Relaxed structures from a DFT study of interstitial Li at the C core of the basal 90° Shockley partial in SiC (P63mc)

They can include metastable forms and reference structures, such as a clean host or a free molecule. Learned potentials proposed many of the starting structures, and made any amorphous part.

The defect in the dipole's cell (C448LiSi448, charge +1), relaxed in r2SCAN:
897
Lattice="19.5527 -20.1928 -1.5565 17.7566 20.1928 1.5522 0 0 12.3107" pbc="T T T"
C 8.889 -5.505 -0.065
C 17.579 -17.965 -0.014
Si 19.367 -17.342 -0.009
C 19.456 -15.45 -0.01
Si 15.939 -14.795 -0.011
Si 21.241 -14.822 -0.011
C 15.971 -12.905 -0.011
C 21.285 -12.922 -0.012
Si 14.206 -12.275 -0.012
Si 19.511 -12.287 -0.012
Si 24.852 -12.304 -0.019
C 14.205 -10.401 -0.013
C 19.521 -10.396 -0.011
C 24.866 -10.396 -0.013
Si 12.43 -9.791 -0.014
Si 17.743 -9.765 -0.011
Si 23.083 -9.753 -0.012
Si 28.434 -9.755 -0.015
C 12.412 -7.916 -0.02
C 17.721 -7.873 -0.01
C 23.076 -7.844 -0.009
C 28.442 -7.829 -0.008
Si 8.883 -7.357 -0.036
Si 14.172 -7.284 -0.013
Si 19.49 -7.24 -0.009
Si 24.857 -7.195 -0.008
Si 30.234 -7.202 -0.016
C 14.131 -5.406 -0.01
C 19.436 -5.351 -0.008
C 24.829 -5.285 -0.003
C 30.26 -5.287 -0.021
Si 10.646 -4.891 -0.021
Si 5.403 -4.825 -0.025
Si 15.876 -4.749 -0.007
Si 21.201 -4.705 -0.009
Si 32.08 -4.688 -0.012
Si 26.618 -4.616 0.031
C 10.652 -3.056 -0.01
C 5.481 -2.933 -0.026
C 15.775 -2.857 0
C 21.086 -2.811 -0.011
C 32.162 -2.783 -0.017
Si 3.773 -2.26 0.004
Si 13.993 -2.256 0.002
Si 19.267 -2.198 -0.005
Si 24.641 -2.115 0.012
Si 30.373 -2.106 -0.029
C 13.79 -0.367 0.027
C 19.056 -0.312 -0.003
C 36.008 -0.305 -0.007
Si 5.843 0.187 0.05
C 26.563 -2.683 0.092
C 4.018 -0.362 0.059
Si 12.004 0.228 0.065
Si 27.169 0.538 0.371
Si 9.451 0.182 1.188
C 8.068 -3.03 1.361
Si 25.078 0.535 1.404
C 8.974 2.119 1.411
C 20.231 -17.982 1.533
Si 22.034 -17.361 1.539
C 22.122 -15.467 1.529
C 16.807 -15.432 1.527
Si 18.583 -14.807 1.527
Si 23.917 -14.845 1.526
C 13.327 -12.882 1.528
C 18.624 -12.912 1.527
C 23.955 -12.938 1.523
Si 16.856 -12.281 1.527
Si 22.177 -12.293 1.526
C 11.55 -10.41 1.526
C 16.861 -10.398 1.527
C 22.191 -10.394 1.527
C 27.54 -10.405 1.524
Si 9.773 -9.809 1.523
Si 15.085 -9.776 1.527
Si 20.408 -9.761 1.528
Si 25.76 -9.75 1.526
C 9.765 -7.943 1.51
C 15.064 -7.893 1.525
C 20.391 -7.862 1.53
C 25.762 -7.83 1.53
Si 11.53 -7.327 1.525
Si 16.825 -7.257 1.529
Si 22.167 -7.224 1.53
Si 27.548 -7.184 1.535
C 6.255 -5.458 1.514
C 11.509 -5.463 1.528
C 16.773 -5.371 1.531
C 22.118 -5.33 1.532
C 27.556 -5.266 1.547
Si 8.029 -4.885 1.455
Si 13.245 -4.79 1.529
Si 18.528 -4.726 1.532
Si 23.892 -4.674 1.534
Si 29.383 -4.654 1.533
C 2.881 -2.878 1.54
C 13.17 -2.897 1.541
C 18.413 -2.833 1.534
C 23.775 -2.781 1.536
C 29.454 -2.758 1.533
Si 6.359 -2.393 1.523
Si 11.402 -2.321 1.524
Si 16.612 -2.217 1.541
Si 21.939 -2.174 1.533
Si 33.114 -2.173 1.527
C 1.338 -0.32 1.55
C 21.693 -0.292 1.531
C 33.359 -0.28 1.5
Si 19.895 0.328 1.54
Si 35.158 0.336 1.524
Si 29.925 0.396 1.524
C 19.726 2.22 1.542
Si 5.155 2.814 1.547
Si 10.771 2.767 1.518
Si 16.159 2.823 1.546
Si 21.47 2.865 1.54
Si 31.857 2.895 1.544
C 5.252 4.7 1.537
C 10.691 4.666 1.534
C 16.069 4.713 1.543
C 21.397 4.749 1.545
C 31.922 4.78 1.543
Si 7.056 5.323 1.509
Si 12.478 5.322 1.54
Si 17.841 5.355 1.543
Si 28.426 5.458 1.548
C 7.079 7.235 1.528
C 12.446 7.23 1.541
C 17.799 7.25 1.543
C 23.119 7.282 1.547
C 28.427 7.323 1.542
Si 10.66 7.865 1.538
Si 16.015 7.871 1.543
Si 21.342 7.885 1.544
Si 26.651 7.915 1.548
C 10.659 9.778 1.542
C 16.007 9.765 1.544
C 21.328 9.764 1.542
C 26.644 9.776 1.538
Si 14.23 10.404 1.544
Si 19.557 10.393 1.543
Si 24.868 10.38 1.539
C 24.866 12.249 1.534
C 14.25 12.31 1.547
C 19.57 12.285 1.544
Si 16.039 12.929 1.546
Si 21.345 12.892 1.541
C 16.093 14.823 1.548
C 21.385 14.776 1.541
Si 17.888 15.446 1.548
Si 27.66 -2.091 1.608
C 11.172 -0.425 1.594
C 16.393 -0.331 1.558
Si 3.134 0.297 1.568
Si 14.576 0.285 1.583
Li 7.198 1.268 1.594
C 3.349 2.189 1.551
C 14.384 2.178 1.551
C 30.083 2.289 1.558
C 24.911 2.387 1.552
Si 26.663 2.992 1.602
C 26.665 4.847 1.573
Si 23.148 5.403 1.551
C 18.001 17.344 1.553
Si 16.251 17.993 1.551
C 28.155 -0.238 1.737
C 6.698 -0.562 1.763
C 8.273 -0.523 2.458
Si 8.807 -2.367 2.904
Si 8.883 -7.344 3.044
C 8.878 -5.481 3.018
Si 10.619 -4.835 3.048
Si 24.682 -2.119 3.045
C 24.41 -0.237 3.001
C 30.819 -0.248 3.015
Si 22.554 0.36 3.049
C 7.964 4.685 3.04
C 17.575 -17.964 3.065
Si 19.364 -17.34 3.07
C 19.453 -15.449 3.067
Si 15.949 -14.781 3.067
Si 21.239 -14.821 3.067
C 15.978 -12.897 3.067
C 21.283 -12.921 3.065
Si 14.209 -12.277 3.068
Si 19.51 -12.287 3.066
Si 24.853 -12.304 3.061
C 14.207 -10.404 3.066
C 19.521 -10.396 3.067
C 24.867 -10.396 3.065
Si 12.433 -9.796 3.064
Si 17.742 -9.766 3.067
Si 23.083 -9.753 3.066
Si 28.434 -9.754 3.066
C 12.419 -7.926 3.059
C 17.72 -7.874 3.068
C 23.076 -7.844 3.068
C 28.442 -7.828 3.075
Si 14.174 -7.285 3.063
Si 19.489 -7.241 3.069
Si 24.858 -7.197 3.069
Si 30.234 -7.203 3.076
C 14.134 -5.407 3.064
C 19.435 -5.352 3.071
C 24.831 -5.288 3.07
C 30.262 -5.287 3.084
Si 5.404 -4.83 3.066
Si 15.876 -4.747 3.07
Si 21.199 -4.707 3.07
Si 32.086 -4.696 3.074
Si 26.621 -4.618 3.076
C 5.488 -2.949 3.074
C 10.573 -2.935 3.054
C 15.771 -2.853 3.078
C 21.08 -2.815 3.071
C 32.181 -2.801 3.078
C 26.571 -2.687 3.079
Si 3.772 -2.265 3.081
Si 13.983 -2.249 3.086
Si 19.264 -2.199 3.074
Si 30.411 -2.11 3.07
C 3.95 -0.361 3.112
C 13.702 -0.365 3.141
C 19.046 -0.315 3.073
C 35.998 -0.303 3.075
Si 0.496 0.32 3.094
Si 17.25 0.311 3.086
Si 32.561 0.361 3.052
C 6.084 2.127 3.064
C 11.665 2.122 3.089
C 17.072 2.204 3.082
C 22.355 2.247 3.081
C 32.711 2.255 3.076
C 27.527 2.378 3.148
Si 7.992 2.817 3.051
Si 13.462 2.786 3.091
Si 18.828 2.843 3.079
Si 24.071 2.929 3.101
Si 34.484 2.871 3.076
Si 29.277 3 3.093
C 13.38 4.684 3.082
C 18.742 4.73 3.081
C 24.031 4.801 3.101
C 29.301 4.852 3.082
Si 9.779 5.304 3.071
Si 15.162 5.337 3.083
Si 20.502 5.373 3.082
Si 25.783 5.444 3.107
Si 31.07 5.437 3.082
C 9.764 7.22 3.077
C 15.123 7.24 3.082
C 20.463 7.262 3.082
C 25.77 7.311 3.09
Si 7.981 7.872 3.072
Si 13.337 7.865 3.083
Si 18.684 7.877 3.082
Si 23.994 7.902 3.085
Si 29.311 7.918 3.082
C 13.332 9.769 3.084
C 18.671 9.764 3.082
C 23.983 9.769 3.079
Si 11.555 10.424 3.082
Si 16.898 10.398 3.083
Si 22.211 10.387 3.08
C 11.568 12.346 3.086
C 16.917 12.296 3.084
C 22.216 12.268 3.079
Si 18.697 12.914 3.083
Si 23.989 12.863 3.072
Si 13.366 12.953 3.084
C 18.75 14.805 3.086
C 13.41 14.852 3.085
Si 20.533 15.418 3.083
Si 15.219 15.467 3.087
C 15.326 17.365 3.088
Si 18.903 17.974 3.093
Si 5.724 0.199 3.185
Si 11.832 0.22 3.193
Si 27.875 0.565 3.443
Si 8.336 0.218 4.299
C 8.056 -3.007 4.494
Si 29.969 0.541 4.472
C 8.813 2.09 4.526
C 20.232 -17.98 4.606
Si 22.036 -17.359 4.611
C 22.121 -15.465 4.603
C 16.805 -15.434 4.606
Si 18.583 -14.809 4.607
Si 23.918 -14.848 4.599
C 13.323 -12.889 4.607
C 18.624 -12.913 4.606
C 23.955 -12.939 4.598
Si 16.857 -12.281 4.607
Si 22.178 -12.293 4.603
C 11.55 -10.41 4.603
C 16.86 -10.397 4.607
C 22.192 -10.394 4.605
C 27.54 -10.405 4.602
Si 9.774 -9.81 4.598
Si 15.085 -9.775 4.605
Si 20.409 -9.76 4.606
Si 25.76 -9.749 4.604
C 9.766 -7.945 4.583
C 15.063 -7.891 4.604
C 20.393 -7.86 4.607
C 25.76 -7.828 4.608
Si 11.529 -7.324 4.588
Si 16.825 -7.256 4.606
Si 22.169 -7.221 4.608
Si 27.544 -7.175 4.614
C 6.257 -5.465 4.596
C 11.507 -5.457 4.581
C 16.772 -5.371 4.609
C 22.125 -5.325 4.609
C 27.534 -5.242 4.626
Si 8.021 -4.874 4.554
Si 13.249 -4.799 4.603
Si 18.527 -4.726 4.61
Si 23.903 -4.667 4.607
Si 29.338 -4.602 4.609
C 2.885 -2.871 4.622
C 13.181 -2.917 4.612
C 18.412 -2.834 4.613
C 23.809 -2.765 4.599
C 29.336 -2.629 4.605
Si 11.417 -2.365 4.626
Si 6.373 -2.315 4.612
Si 16.613 -2.218 4.617
Si 21.95 -2.172 4.603
Si 33.125 -2.174 4.609
C 1.353 -0.32 4.642
C 16.407 -0.331 4.624
C 21.693 -0.293 4.58
C 33.359 -0.282 4.606
Si 14.601 0.287 4.642
Si 19.893 0.328 4.602
Si 35.155 0.337 4.617
Si 25.118 0.387 4.6
C 3.372 2.185 4.632
C 14.4 2.181 4.624
C 19.721 2.22 4.617
C 24.958 2.285 4.633
C 30.141 2.391 4.621
Si 10.704 2.694 4.61
Si 5.204 2.782 4.635
Si 16.166 2.826 4.622
Si 21.464 2.865 4.617
Si 31.891 2.937 4.617
C 10.661 4.626 4.614
C 5.261 4.685 4.615
C 16.074 4.715 4.62
C 21.394 4.751 4.621
C 26.663 4.834 4.649
C 31.941 4.809 4.619
Si 7.062 5.317 4.605
Si 12.461 5.302 4.62
Si 17.843 5.357 4.62
Si 23.141 5.416 4.627
Si 28.426 5.447 4.631
C 7.08 7.233 4.609
C 12.438 7.219 4.619
C 17.8 7.251 4.621
C 23.115 7.29 4.624
C 28.426 7.316 4.623
Si 10.658 7.864 4.619
Si 16.016 7.871 4.621
Si 21.34 7.889 4.622
Si 26.652 7.913 4.626
C 10.659 9.778 4.62
C 16.007 9.766 4.621
C 21.327 9.766 4.62
C 26.644 9.774 4.615
Si 14.231 10.406 4.622
Si 19.556 10.394 4.621
Si 24.869 10.382 4.616
C 14.25 12.313 4.623
C 19.569 12.284 4.622
C 24.867 12.254 4.611
Si 16.039 12.93 4.623
Si 21.344 12.891 4.62
C 16.093 14.824 4.625
C 21.385 14.774 4.621
Si 17.888 15.448 4.626
C 18 17.347 4.632
Si 16.248 17.993 4.629
Si 27.379 -2.063 4.674
C 6.593 -0.412 4.695
Si 3.164 0.294 4.673
Si 26.669 2.973 4.676
C 11.025 -0.532 4.836
C 26.893 -0.232 4.799
C 9.483 -0.552 5.51
Si 8.975 -2.388 5.97
C 17.58 -17.965 6.141
Si 19.369 -17.341 6.146
C 19.456 -15.449 6.145
Si 15.939 -14.794 6.144
Si 21.242 -14.823 6.144
C 15.971 -12.905 6.144
C 21.285 -12.922 6.143
Si 14.206 -12.275 6.144
Si 19.512 -12.287 6.144
Si 24.853 -12.307 6.137
C 14.205 -10.401 6.143
C 19.521 -10.396 6.144
C 24.866 -10.398 6.142
Si 12.43 -9.791 6.141
Si 17.743 -9.765 6.144
Si 23.083 -9.754 6.144
Si 28.434 -9.755 6.141
C 12.412 -7.916 6.136
C 17.721 -7.873 6.145
C 23.076 -7.844 6.146
C 28.442 -7.829 6.147
Si 8.883 -7.356 6.119
Si 14.172 -7.283 6.143
Si 19.49 -7.24 6.146
Si 24.857 -7.196 6.148
Si 30.234 -7.202 6.139
C 8.889 -5.504 6.09
C 14.13 -5.405 6.146
C 19.436 -5.351 6.148
C 30.26 -5.287 6.135
Si 10.645 -4.889 6.135
Si 5.405 -4.821 6.133
Si 15.876 -4.749 6.149
Si 21.201 -4.705 6.147
Si 32.08 -4.688 6.144
C 10.652 -3.055 6.145
C 5.486 -2.932 6.136
C 21.086 -2.811 6.145
C 32.162 -2.783 6.139
Si 19.267 -2.198 6.15
Si 30.373 -2.106 6.127
C 24.233 -0.261 6.104
C 36.008 -0.304 6.149
C 30.641 -0.215 6.079
Si 22.49 0.351 6.13
Si 32.494 0.372 6.124
C 11.696 2.123 6.147
Si 7.957 2.731 6.109
C 7.961 4.65 6.131
Si 9.765 5.291 6.149
C 24.829 -5.285 6.153
Si 26.618 -4.616 6.187
C 15.774 -2.857 6.156
C 26.563 -2.683 6.247
Si 13.991 -2.255 6.158
Si 3.785 -2.245 6.165
Si 24.641 -2.115 6.168
C 13.786 -0.366 6.183
C 4.052 -0.349 6.225
C 19.056 -0.313 6.153
Si 11.996 0.229 6.227
Si 0.492 0.321 6.168
Si 17.244 0.311 6.166
C 6.104 2.137 6.185
C 17.07 2.204 6.163
C 22.346 2.246 6.152
C 32.699 2.257 6.155
C 27.515 2.354 6.227
Si 13.474 2.797 6.156
Si 18.828 2.841 6.159
Si 24.066 2.934 6.155
Si 29.268 2.948 6.175
Si 34.48 2.868 6.158
C 13.386 4.69 6.158
C 18.742 4.729 6.16
C 24.028 4.803 6.159
C 29.294 4.82 6.168
Si 15.165 5.341 6.158
Si 20.502 5.372 6.161
Si 25.783 5.442 6.181
Si 31.063 5.425 6.159
C 9.761 7.215 6.154
C 15.125 7.241 6.159
C 20.463 7.261 6.161
C 25.77 7.31 6.167
Si 7.981 7.872 6.151
Si 13.338 7.863 6.158
Si 18.684 7.877 6.16
Si 23.994 7.901 6.163
Si 29.311 7.92 6.159
C 13.334 9.767 6.159
C 18.671 9.764 6.16
C 23.984 9.769 6.156
Si 11.557 10.419 6.16
Si 16.898 10.398 6.161
Si 22.211 10.387 6.158
C 11.574 12.334 6.164
C 16.917 12.297 6.162
C 22.216 12.267 6.157
Si 13.368 12.95 6.164
Si 18.697 12.915 6.161
Si 23.991 12.86 6.152
C 13.416 14.849 6.167
C 18.75 14.806 6.163
Si 20.534 15.423 6.163
Si 15.222 15.466 6.166
C 15.333 17.364 6.169
Si 18.906 17.976 6.175
Si 5.928 0.239 6.284
Si 27.169 0.538 6.526
Si 9.409 0.205 7.359
C 8.07 -3.029 7.515
Si 8.029 -4.882 7.611
Si 25.078 0.535 7.559
C 8.972 2.097 7.574
C 20.232 -17.982 7.688
Si 22.038 -17.362 7.69
C 22.121 -15.468 7.685
C 16.807 -15.432 7.682
Si 23.919 -14.851 7.678
Si 18.584 -14.807 7.682
C 13.327 -12.882 7.683
C 18.624 -12.912 7.682
C 23.955 -12.941 7.679
Si 16.856 -12.281 7.682
Si 22.178 -12.294 7.681
C 11.55 -10.41 7.681
C 16.861 -10.398 7.682
C 22.192 -10.395 7.683
C 27.54 -10.405 7.679
Si 9.773 -9.809 7.678
Si 15.085 -9.776 7.682
Si 20.408 -9.761 7.683
Si 25.76 -9.751 7.681
C 9.765 -7.943 7.665
C 15.063 -7.893 7.68
C 20.392 -7.862 7.685
C 25.762 -7.831 7.685
Si 11.53 -7.327 7.68
Si 16.825 -7.257 7.684
Si 22.167 -7.224 7.685
Si 27.548 -7.184 7.69
C 6.256 -5.46 7.669
C 11.509 -5.463 7.683
C 16.773 -5.371 7.687
C 22.119 -5.33 7.687
C 27.556 -5.266 7.702
Si 13.243 -4.788 7.684
Si 18.527 -4.726 7.687
Si 23.892 -4.674 7.689
Si 29.383 -4.654 7.688
C 2.884 -2.875 7.694
C 13.168 -2.896 7.696
C 18.413 -2.833 7.689
C 23.775 -2.781 7.691
C 29.454 -2.757 7.688
Si 6.37 -2.366 7.678
Si 11.398 -2.313 7.68
Si 16.612 -2.217 7.697
Si 21.939 -2.174 7.688
Si 33.114 -2.173 7.682
C 11.155 -0.42 7.747
C 1.341 -0.319 7.704
C 16.393 -0.331 7.713
C 21.693 -0.292 7.686
C 33.358 -0.28 7.655
Si 3.145 0.299 7.72
Si 14.575 0.285 7.738
Si 19.895 0.328 7.696
Si 35.157 0.336 7.678
Si 29.925 0.396 7.679
C 3.355 2.191 7.706
C 14.386 2.178 7.706
C 19.726 2.22 7.697
C 30.083 2.289 7.713
C 24.911 2.387 7.707
Si 5.18 2.797 7.701
Si 10.76 2.762 7.674
Si 16.159 2.822 7.702
Si 21.47 2.865 7.695
Si 31.857 2.895 7.699
C 5.251 4.696 7.692
C 10.691 4.663 7.688
C 16.07 4.713 7.698
C 21.397 4.749 7.7
C 26.665 4.847 7.729
C 31.922 4.78 7.698
Si 7.057 5.315 7.668
Si 12.475 5.32 7.696
Si 17.841 5.355 7.698
Si 23.148 5.403 7.706
Si 28.426 5.458 7.703
C 7.079 7.233 7.684
C 12.445 7.229 7.697
C 17.799 7.25 7.698
C 23.119 7.282 7.702
C 28.427 7.323 7.698
Si 10.658 7.86 7.695
Si 16.015 7.871 7.699
Si 21.342 7.885 7.699
Si 26.651 7.914 7.703
C 10.659 9.775 7.698
C 16.007 9.765 7.699
C 21.328 9.764 7.697
C 26.644 9.776 7.693
Si 14.23 10.404 7.7
Si 19.558 10.394 7.698
Si 24.868 10.38 7.695
C 24.866 12.249 7.689
C 14.251 12.31 7.702
C 19.571 12.285 7.699
Si 16.039 12.929 7.702
Si 21.346 12.893 7.697
C 16.094 14.823 7.704
C 21.387 14.777 7.697
Si 17.888 15.447 7.704
C 18.001 17.344 7.71
Si 16.252 17.993 7.707
Si 27.66 -2.091 7.763
Si 26.663 2.992 7.757
C 6.745 -0.528 7.908
C 28.155 -0.238 7.893
C 8.275 -0.527 8.625
Si 8.809 -2.362 9.058
Si 7.945 2.724 9.122
C 17.575 -17.965 9.22
Si 19.364 -17.341 9.223
C 19.453 -15.449 9.222
Si 15.949 -14.781 9.222
Si 21.239 -14.821 9.221
C 15.978 -12.897 9.222
C 21.283 -12.921 9.221
Si 14.209 -12.277 9.223
Si 19.51 -12.287 9.222
Si 24.854 -12.306 9.214
C 14.207 -10.404 9.222
C 19.521 -10.396 9.222
C 24.867 -10.397 9.22
Si 12.433 -9.796 9.219
Si 17.742 -9.767 9.222
Si 23.084 -9.754 9.221
Si 28.434 -9.755 9.22
C 12.419 -7.926 9.214
C 17.72 -7.874 9.223
C 23.076 -7.845 9.224
C 28.442 -7.828 9.23
Si 8.883 -7.344 9.199
Si 14.174 -7.285 9.218
Si 19.489 -7.241 9.224
Si 24.858 -7.197 9.224
Si 30.234 -7.203 9.231
C 8.878 -5.481 9.173
C 14.133 -5.406 9.219
C 19.435 -5.352 9.226
C 24.831 -5.288 9.225
C 30.261 -5.287 9.24
Si 5.405 -4.828 9.216
Si 10.619 -4.834 9.203
Si 15.875 -4.747 9.226
Si 21.199 -4.707 9.226
Si 32.086 -4.696 9.23
Si 26.621 -4.618 9.231
C 5.49 -2.948 9.222
C 10.574 -2.937 9.21
C 15.771 -2.853 9.233
C 21.08 -2.816 9.226
C 32.181 -2.801 9.234
C 26.571 -2.687 9.234
Si 3.779 -2.256 9.231
Si 13.982 -2.249 9.24
Si 19.264 -2.199 9.229
Si 24.682 -2.119 9.2
Si 30.411 -2.11 9.225
C 19.047 -0.315 9.228
C 35.997 -0.303 9.229
C 24.41 -0.237 9.157
C 30.819 -0.248 9.17
Si 0.495 0.32 9.244
Si 17.25 0.311 9.241
Si 22.554 0.36 9.205
Si 32.561 0.361 9.207
C 6.071 2.126 9.224
C 11.668 2.121 9.241
C 17.072 2.204 9.238
C 22.355 2.247 9.237
C 32.711 2.256 9.231
Si 13.461 2.785 9.245
Si 18.828 2.843 9.234
Si 34.484 2.871 9.231
Si 29.277 3 9.248
C 7.956 4.644 9.184
C 13.38 4.683 9.237
C 18.742 4.73 9.236
C 29.301 4.852 9.238
Si 9.763 5.285 9.221
Si 15.162 5.337 9.238
Si 20.502 5.373 9.238
Si 31.07 5.437 9.237
C 9.759 7.211 9.232
C 15.123 7.24 9.238
C 20.463 7.262 9.238
C 25.77 7.311 9.246
Si 7.98 7.87 9.225
Si 13.336 7.864 9.237
Si 18.684 7.877 9.237
Si 23.994 7.902 9.241
Si 29.311 7.918 9.237
C 13.332 9.769 9.239
C 18.672 9.764 9.237
C 23.983 9.769 9.234
Si 11.554 10.423 9.237
Si 16.899 10.399 9.238
Si 22.211 10.387 9.236
C 11.568 12.345 9.241
C 16.917 12.297 9.239
C 22.216 12.268 9.234
Si 18.698 12.915 9.239
Si 23.99 12.863 9.227
Si 13.366 12.953 9.24
C 18.751 14.806 9.241
C 13.41 14.852 9.24
Si 20.535 15.421 9.238
Si 15.219 15.467 9.242
C 15.325 17.365 9.243
Si 18.906 17.976 9.248
C 3.967 -0.355 9.261
C 13.701 -0.365 9.295
Si 5.758 0.234 9.286
Si 11.827 0.22 9.34
C 27.527 2.378 9.304
Si 24.071 2.929 9.257
C 24.031 4.801 9.256
Si 25.783 5.444 9.262
Si 27.875 0.565 9.599
Si 8.337 0.212 10.445
C 8.056 -3.01 10.648
Si 29.969 0.541 10.628
C 8.805 2.084 10.649
C 9.766 -7.945 10.738
Si 11.529 -7.325 10.744
C 6.256 -5.465 10.75
C 11.507 -5.458 10.736
Si 8.021 -4.875 10.709
C 21.693 -0.293 10.735
Si 7.062 5.308 10.738
C 20.23 -17.98 10.762
Si 22.031 -17.359 10.763
C 22.121 -15.466 10.759
C 16.805 -15.435 10.761
Si 18.583 -14.809 10.762
Si 23.916 -14.844 10.751
C 13.323 -12.889 10.762
C 18.624 -12.913 10.761
C 23.955 -12.938 10.753
Si 16.856 -12.281 10.762
Si 22.177 -12.293 10.758
C 11.55 -10.41 10.758
C 16.86 -10.397 10.762
C 22.191 -10.394 10.76
C 27.539 -10.407 10.756
Si 9.774 -9.81 10.753
Si 15.085 -9.775 10.76
Si 20.409 -9.76 10.761
Si 25.76 -9.75 10.759
C 15.063 -7.891 10.759
C 20.393 -7.86 10.762
C 25.761 -7.828 10.764
Si 16.825 -7.256 10.761
Si 22.17 -7.221 10.763
Si 27.544 -7.175 10.769
C 16.772 -5.371 10.764
C 22.125 -5.325 10.764
C 27.534 -5.242 10.781
Si 13.25 -4.8 10.758
Si 18.527 -4.726 10.765
Si 23.903 -4.667 10.762
Si 29.338 -4.602 10.765
C 2.883 -2.873 10.77
C 13.182 -2.918 10.768
C 18.412 -2.834 10.768
C 23.809 -2.765 10.754
C 29.336 -2.629 10.761
Si 11.418 -2.367 10.779
Si 6.371 -2.32 10.753
Si 16.614 -2.218 10.772
Si 21.95 -2.172 10.758
Si 33.125 -2.174 10.764
Si 27.379 -2.063 10.829
C 6.587 -0.421 10.822
C 1.349 -0.321 10.791
C 16.407 -0.331 10.779
C 33.359 -0.282 10.762
Si 3.156 0.293 10.806
Si 14.601 0.287 10.794
Si 19.893 0.328 10.757
Si 35.155 0.337 10.771
Si 25.118 0.387 10.755
C 3.369 2.183 10.791
C 14.4 2.18 10.779
C 19.721 2.22 10.772
C 24.958 2.285 10.788
C 30.141 2.391 10.777
Si 10.699 2.69 10.751
Si 5.201 2.779 10.779
Si 16.166 2.825 10.777
Si 21.464 2.865 10.773
Si 31.891 2.937 10.773
Si 26.669 2.973 10.831
C 10.658 4.623 10.767
C 5.26 4.682 10.775
C 16.074 4.714 10.775
C 21.394 4.751 10.776
C 26.663 4.834 10.804
C 31.941 4.809 10.774
Si 12.459 5.3 10.772
Si 17.843 5.357 10.775
Si 23.141 5.416 10.782
Si 28.426 5.447 10.786
C 7.081 7.227 10.76
C 12.437 7.218 10.774
C 17.8 7.251 10.776
C 23.115 7.29 10.779
C 28.427 7.316 10.778
Si 10.656 7.861 10.77
Si 16.016 7.871 10.775
Si 21.34 7.889 10.777
Si 26.652 7.913 10.781
C 10.658 9.776 10.775
C 16.007 9.765 10.776
C 21.327 9.766 10.775
C 26.644 9.774 10.771
Si 14.231 10.406 10.776
Si 19.556 10.394 10.776
Si 24.869 10.382 10.772
C 14.25 12.312 10.778
C 19.569 12.284 10.777
C 24.867 12.253 10.766
Si 16.039 12.93 10.778
Si 21.344 12.892 10.774
C 16.093 14.824 10.78
C 21.386 14.774 10.774
Si 17.887 15.448 10.78
C 17.999 17.347 10.785
Si 16.248 17.993 10.783
C 11.028 -0.534 10.99
C 26.893 -0.232 10.954
C 9.487 -0.554 11.664
Si 8.973 -2.394 12.122
C 30.641 -0.215 12.235
Si 7.987 2.772 12.201
C 24.233 -0.261 12.259
Si 0.491 0.321 12.32
Si 17.244 0.311 12.321
Si 22.49 0.351 12.285
Si 32.494 0.372 12.28
C 11.691 2.121 12.299
C 17.069 2.204 12.318
C 22.346 2.246 12.307
C 32.699 2.257 12.31
Si 13.474 2.797 12.309
Si 18.828 2.841 12.314
Si 24.066 2.934 12.31
Si 29.268 2.947 12.331
Si 34.48 2.868 12.313
C 7.961 4.664 12.279
C 13.384 4.689 12.312
C 18.742 4.729 12.315
C 24.028 4.803 12.314
C 29.294 4.82 12.324
Si 9.771 5.297 12.3
Si 15.165 5.34 12.312
Si 20.502 5.372 12.316
Si 25.783 5.442 12.336
Si 31.063 5.425 12.315
C 9.762 7.217 12.309
C 15.125 7.241 12.314
C 20.463 7.261 12.316
C 25.77 7.31 12.322
Si 7.98 7.871 12.302
Si 13.338 7.863 12.311
Si 18.684 7.877 12.315
Si 23.994 7.901 12.318
Si 29.311 7.92 12.315
C 13.334 9.767 12.314
C 18.671 9.764 12.315
C 23.984 9.769 12.312
Si 11.557 10.419 12.314
Si 16.898 10.398 12.316
Si 22.211 10.387 12.313
C 11.574 12.334 12.318
C 16.917 12.297 12.317
C 22.216 12.267 12.312
Si 13.368 12.95 12.319
Si 18.697 12.915 12.316
Si 23.99 12.86 12.306
C 13.416 14.849 12.322
C 18.75 14.806 12.318
Si 20.533 15.421 12.315
Si 15.222 15.465 12.321
C 15.332 17.364 12.323
Si 18.904 17.974 12.326
C 6.106 2.115 12.35
C 27.515 2.354 12.382
